Calculated properties

crystal  symmetry  case  functional  remark  result
baddeleyite (zirconium dioxide)  -  substitutional sulfur on the oxygen site, most stable configuration of each charge state  HSE06  not checked against measurements  change in defect formation energy at -1.5% volumetric strain under hydrostatic deformation, charge state 0 54 meV; change in defect formation energy at +1.5% volumetric strain under hydrostatic deformation, charge state 0 -86 meV; formation enthalpy change of the defect in charge state 0 with -2% equibiaxial strain in the (001) plane 628 meV; formation enthalpy change of the defect in charge state 0 with +2% equibiaxial strain in the (001) plane -530 meV; change in defect formation energy at -1% strain under uniaxial stress along [100], charge state 0 -4 meV; change in defect formation energy at +1% strain under uniaxial stress along [100], charge state 0 -7 meV
a-Al2O3 slab with 7.2 surface OH per nm²  -  1,2-ethanedithiol adsorbed, lateral cell area 1.11 nm², under 10 Pa of gas  transition-state theory on rev-vdW-DF2//r²SCAN+rVV10  not checked against measurements; one patch of a glass that a learned potential made; the slab has a lower form  log10 of the equilibrium fractional coverage by the intact molecule at 250 °C, ignoring reactions -5.2
cyclopentadiene adsorbed on Ru(0001)  -  -  optB88-vdW//rev-vdW-DF2  the same calculation in rev-vdW-DF2 missed its lab check  adsorption energy E_ads (negative = bound) -2.21 eV; formation energy (reference species: CH4(g), H2(g)) 3.76 eV
aluminum antimonide  -  substitutional carbon on the antimony site, charge state -1, free-carrier scattering neglected  r²SCAN + T-matrix and Boltzmann transport  this method missed its lab check on dopants that give free carriers; the defect's scattering is probably a little low  defect concentration n_d that lowers κ_L by 10% at room temperature 2.7e+18 cm⁻³; defect concentration n_d that lowers κ_L by 50% at room temperature 4.9e+19 cm⁻³
a-SiO2 with OH:Si = 1:6 (Si36O75H6 cell)  -  one CO molecule, lowest-energy interstitial site of one cell, centre 2.81 Å from the nearest pristine host atom, shortest contact with the host C···H 2.15 Å  r²SCAN on r²SCAN+rVV10 geometries  not checked against measurements; the glass is a bond-switching model  solution energy E_sol (gas-phase reference, negative = bound) -0.11 eV
baddeleyite-type hafnia  -  substitutional beryllium on the hafnium site, charge -2, C1 symmetry, local vibrational mode: the 2nd highest of 2  r2SCAN  may lie within the host's longitudinal optical band  squared amplitude of the normalised mass-weighted eigenvector on one O atom at a distance of 1.55 Å from the defect Be 0.39; fraction of the mode's kinetic energy localized on the defect's Be atom 0.37; squared amplitude of the normalised mass-weighted eigenvector on one O atom at a distance of 1.53 Å from the defect Be 0.11
an isolated pair of neutral O and Pt atoms  -  lowest electronic state found, spin-unrestricted  scalar-relativistic r²SCAN  -  number of excess majority-spin electrons at a distance of 0.2 Å 0.00; number of excess majority-spin electrons at a distance of 0.25 Å 0.00; number of excess majority-spin electrons at a distance of 0.3 Å 0.00; number of excess majority-spin electrons at a distance of 0.35 Å 2; number of excess majority-spin electrons at a distance of 0.4 Å 2; number of excess majority-spin electrons at a distance of 0.45 Å 2
amorphous InGaZnO4 (cooled at 3 K/ps)  -  Ga atom (neighbours O at 1.83, 1.86 and 1.86 Å; nearest metal Zn at 2.88 Å; 1.87 Å from the defect) with the most spin in its sphere at an O vacancy (charge +1; the missing O was bonded to 1 In, 1 Ga and 2 Zn; nearest metals Ga at 1.9 Å, Zn at 2.0 Å, Zn at 2.3 Å, In at 2.5 Å and Zn at 3.0 Å)  r2SCAN  not checked against measurements; a learned potential made the glass; this method's Ga and In couplings were 30 to 70% too small in two measured radicals; the isotropic part lacks core polarization; this form is never the stable one in HSE06  isotropic hyperfine parameter for ⁶⁹Ga 1343 MHz; ⁶⁹Ga principal hyperfine coupling (smallest in magnitude) 1286 MHz; gallium-69 principal hyperfine parameter A of intermediate magnitude 1292 MHz; ⁶⁹Ga hyperfine principal value (largest in magnitude) 1451 MHz
SiI3N(C(CH3)(NCH3))(CH3)/δ-Ni2Si(100) (Ni-terminated, cell axes b < a < c)  -  -  rev-vdW-DF2  a lower, chelated state may have been missed; some starts fell apart, so it may be short-lived  d_min(N–Ni), adsorbate N to surface Ni 1.98 angstrom; d_min(I–Ni), adsorbate I to surface Ni 2.52 angstrom; d_max(C-N) within the adsorbate 1.48 angstrom; C-C bond length of the adsorbed species 1.50 angstrom; N–Si bond length in the adsorbate 1.75 angstrom; d_max(Si-I) within the adsorbate 2.52 angstrom
polar Pca2₁ phase of ZrO2 with 3.12 cat.% Mg and compensating vacancies on 1.56% of O sites  -  ε = 0% (biaxial), (001) film, Zr31MgO63 SQS supercell, uniform P reversal, spacer and polar layers trading places  r2SCAN  the same calculation in r2SCAN+rVV10 missed its lab check; real films switch at far lower fields  intrinsic E_c from the steepest slope of the path (forward) 8.3 MV/cm; intrinsic switching field from the maximum slope of the energy path, backward 6.0 MV/cm
otherwise clean (10-10)-oriented GaN surface  -  reaction NH3(g) + CH3* → NH2* + CH4(g) (exchange with a surface group; the molecule's H atom bonds to the surface group's C atom, and the rest of the molecule stays on the surface) at a surface Al atom next to N, neighbouring N site occupied by H, cell area 1.32 nm²  rev-vdW-DF2//r²SCAN+rVV10  not checked against measurements  activation energy with respect to the adsorbed reactant 1.29 eV; ΔE_TS with reactants at infinite separation as reference -0.27 eV; reverse barrier height with respect to the products in their adsorbed state 0.83 eV
Al3 Y1  P63/mmc  carbon displaced off-center from the aluminum lattice site  r²SCAN + defect scattering theory  not checked against measurements; another form has nearly the same energy  isotropic average of the dilute-limit defect resistivity per at.% 34.7 μΩ cm per at.%; Δρ_0,a/c in the dilute limit 42.1 μΩ cm per at.%; dilute-limit defect resistivity per at.% for current along c 19.9 μΩ cm per at.%
amorphous oxide of In and Zn in the atomic ratio 1:3  -  Zn atom (bonded to 4 O; 2.77 Å from the defect) at interstitial H (charge -1; as H on metal; nearest metals Zn at 1.7 Å, Zn at 1.7 Å, Zn at 2.5 Å, Zn at 2.7 Å and Zn at 2.8 Å)  HSE06 on r²SCAN geometries  such values missed their lab check; a learned potential made the glass; usually not the lowest form at this charge  electric quadrupole interaction constant C_Q(⁶⁷Zn) 31.2 MHz
B/P co-doped amorphous silica (3 B and 2 P per 14 Si, Si28B6P4O75 supercell)  -  reaction P=O + HF → P(F)-OH of one molecule with one P=O bond, at one 1.45 Å bond picked as typical, with the attacked P bonded to O at 1.45, O at 1.57, O at 1.57 and O at 1.58 Å, and the double bond's O to P at 1.45 Å, the 1st of 2 such, at the transition state  r²SCAN+rVV10  the glass is a bond-switching model  net charge on the attacked P by Bader partitioning 3.78 e; AIM charge on the O of the double bond -1.43 e; partial charge (Bader) on the molecule's F -0.79 e; QTAIM charge of the transferred H atom 0.69 e
(10-10) zinc oxide surface  P63mc  wurtzite (B4), 19.6 Å slab model, geometry optimized in the 1×1 surface cell, cleavage between layers separated by 1.87 Å, Zn and O in each of the two surface layers, O atom nearest the vacuum  r2SCAN  -  outward relaxation relative to the bulk-terminated position -0.02 angstrom; lateral displacement relative to the bulk-terminated position 0.05 angstrom; net Bader charge -1.22 e; nearest O–Zn separation 1.845 angstrom
TiF2* decomposition to TiF* + F* on the Si termination of C49-TiSi2(021) in the a < c < b cell setting  -  -  r²SCAN+rVV10//rev-vdW-DF2  this method puts whole depositions too far uphill; the surface itself rearranges  ΔE_rxn (species adsorbed separately) -0.05 eV